Computed values

Task: estimate the r2SCAN + Landauer transport result for Mo-decorated Σ5 (310)[001] symmetric tilt GB in face-centred cubic Cu (substituting for Cu, 1.24 solute atoms per nm²) (remark: this method missed its lab check on pure metals' clean boundaries; what a magnetic solute adds depends strongly on the functional; the functionals differ on the solute's moment; may not be converged).
Answer: specific resistance added to the clean boundary's 0.223 fΩ m², specific resistance 0.375 fΩ m², mean electron reflection probability 30.0 % and Landauer conductance per area 0.8001 ×10¹⁵ S/m²

Q: What does PBEsol + Landauer transport give for P segregated to the Σ17 (530)[001] symmetrical tilt grain boundary in body-centered cubic Mo (interstitial, 3.46 solute atoms per nm²) (remark: the same calculation in r2SCAN missed its lab check on pure metals' clean boundaries; the solute changed the boundary's structure; may not be converged)?
A: The specific resistance added to the clean boundary's is 0.076 fΩ m², the specific resistance is 0.887 fΩ m², the mean electron reflection probability is 52.3 % and the Landauer conductance per area is 0.5900 ×10¹⁵ S/m².

Q: What does LAK + Landauer transport give for Si substituting for Sc at the Σ3 (112)[1-10] symmetric tilt grain boundary in L12 Al3Sc (1.22 solute atoms per nm²) (remark: the same calculation in r2SCAN missed its lab check on pure metals' clean boundaries; may not be converged)?
A: The specific resistance added to the clean boundary's is -0.010 fΩ m², the specific resistance is 1.77 fΩ m², the mean electron reflection probability is 49.8 % and the Landauer conductance per area is 0.2819 ×10¹⁵ S/m².

Task: estimate the LAK + Landauer transport result for Cl substituting for Al at the Σ3 (112)[1-10] symmetric tilt grain boundary in CsCl-type NiAl (2.49 solute atoms per nm²) (remark: the same calculation in r2SCAN missed its lab check on pure metals' clean boundaries; may not be converged).
Answer: specific resistance added to the clean boundary's 0.3 fΩ m², specific resistance 0.607 fΩ m², mean electron reflection probability 38.8 % and Landauer conductance per area 0.6398 ×10¹⁵ S/m²